ZrAgKTe<sub>3</sub> (Cmcm, orthorhombic) by r2SCAN+rVV10 => K<sub>0</sub> 30 GPa